Calculated properties

- PbZrF6 (Cmme, no. 67), (110) surface, film 12.5 angstroms in thickness: DFT (PBEsol) E_vac − E_CBM 3.25 eV
- RbSiH3 (P21/m), (100) surface, 13.8 Å film: DFT (PBEsol) E_vac − E_CBM 2.22 eV